DFT results

| Formula | Space group | Method | ΔHf [eV/atom] |
|---|---|---|---|
| cubic NbScPb2O6 | Fm-3m | DFT (PBEsol) | -2.34 |